Cu₄La₃BaO₁₂ (space group Im-3) | r2SCAN | volumetric mass density 7.19 g cm⁻³ | formation energy with respect to competing phases 20 meV atom⁻¹ | cohesive energy Ec 5.26 eV/atom | DOS at EF 0.21 per eV per atom
Cs₃Fe₄P₄O₁₆ (space group P-4) | r2SCAN (remark: the magnetic order is undecided) | maximum magnetic moment on an individual atom 3.39 Bohr magnetons | spontaneous magnetization 0.40 T | abs(P(EF)) 100 %
PtLaSb (space group F-43m) | r2SCAN+rVV10 | average volume per atom 26.3 Å3/atom
La2GaAlO6 (space group R-3) | HSE06 | calculated min. direct gap 5.96 eV | volumetric mass density 6.92 g cm⁻³
NiYSi₃ (space group Cmcm) | r2SCAN | total magnetic moment per atom 0.00 Bohr magnetons per atom
V₃LiO₆ (space group Pnnm) | HSE06 | Eg^HSE06 0.35 eV
CrLi₂PO₄F₂ (space group P2₁) | a learned potential, which relaxed it where DFT didn't | MLFF-relaxed volume 10.72 Å3/atom | formation energy of the structure optimised solely with a machine-learnt potential -2.622 eV/atom | energy above hull after MLIP-only relaxation 162 meV atom⁻¹
ordered BaW₀.₅Mo₀.₅O₃ (space group Fm-3m) | r2SCAN | average volume per atom 13.5 Å3/atom
ordered RbK₂Sb₀.₅P₀.₅ (space group R-3m) | DD-RSH-CAM with spin-orbit coupling | calculated Eg 1.89 eV
NbMgS₂Cl (space group P3m1) | HSE06 | calculated Eg 1.29 eV
Li₃SbS₃ (space group R3c) | r2SCAN+rVV10 | calculated Eg 2.81 eV
Lu₆Sr₂O₁₁ (space group C2/m) | r2SCAN | heat of formation -3.64 eV/atom
CdPbTl₂Te₄ (space group I222) | r2SCAN+rVV10 | heat of formation -0.32 eV/atom
Li₂MgC₂O₆ (space group C2/m) | HSE06 | calculated min. direct gap 6.86 eV | volumetric mass density 2.45 g cm⁻³ | formation energy with respect to competing phases 32 meV atom⁻¹
Cs₃BO₃ (space group P6₃/m) | DD-RSH-CAM with spin-orbit coupling | calculated Eg 5.18 eV
Pd₂GdLiS₄ (space group P4₂/mmc) | r2SCAN | maximum magnetic moment on an individual atom 6.98 Bohr magnetons | spontaneous magnetization 0.00 T | energy by which FM order is favored over the best competing order -2 meV per magnetic atom